Computed values

| crystal | system | theory | remark | fluorine-carbon distance in the transition-state geometry, for the bond that breaks [Å] | lower bound on the imaginary frequency of the transition state [1/cm] |
|---|---|---|---|---|---|
| bare m-HfO2(-111) surface | etch step CF4(g) → CF3 (on 1 O) + F (on 1 Hf) (CF4 breaking its C-F bond), 1.31 nm² supercell | r2SCAN+rVV10 | - | 1.88 | 361 |
| clean (110) facet of rutile-structured TiO2 | etch step COF2(g) → COF (on 1 O) + F (on 1 Ti) (COF2 breaking its C-F bond), 1.15 nm² supercell | r2SCAN+rVV10 | sensitive to the slab's thickness | 1.53 | 362 |
| bare IrO2(110) | etch step CHF3(g) → CHF (on 1 O) + 2 F (each on 1 Ir) (CHF3 breaking its C-F bond), 1.20 nm² cell | r2SCAN+rVV10 | a structure isn't fully relaxed | 2.38 | 223 |
| clean (010) facet of NiSi (space group No. 62, Pnma setting, b shortest) | etch step CF4(g) → CF3 (on 1 Ni) + F (on 1 Si) (CF4 breaking its C-F bond), 1.13 nm² supercell | r2SCAN+rVV10 | the surface is metastable, as it has a lower form | 1.77 | 679 |
| clean Cu(100) | etch step CH3F(g) → CH3 (on 2 Cu) + F (on 2 Cu) (CH3F breaking its C-F bond), 1.01 nm² supercell | r2SCAN+rVV10 | - | 1.98 | 502 |
| bare WC(0001), ending in W | etch step CH3F(g) → CH2 (on 3 W) + F (on 1 W) + H (on 3 W) (CH3F breaking its C-F bond), 0.88 nm² supercell | r2SCAN+rVV10 | the saddle may be that of another motion | 1.45 | 1091 |
| clean Au(111) | etch step CHF3(g) → CHF2 (on 1 Au) + F (on 2 Au) (CHF3 breaking its C-F bond), 1.16 nm² supercell | r2SCAN+rVV10 | a structure isn't fully relaxed | 2.11 | 434 |